We ran DFT (r2SCAN) on a neutral nickel-on-silicon antisite defect (NiSi) (next to 1 Co and 3 Ni) in Co₂NiSi₆ in P3̄m1, no. 164 (relative to the pure elements, supercell of 36 atoms) (remark: doubtful: it includes the strain energy of another functional's geometry) and found that its energy of formation is 1.10 eV.